First-principles data

Calculations on a V_Sb× center (next to 4 In) in AlIn₂Sb₃ (P3m1, #156) (supercell size: 24 atoms) with LDA yield an average outward movement of the atoms coordinating the defect site of -0.455 angstrom and a maximum host-atom displacement of 1.146 angstrom.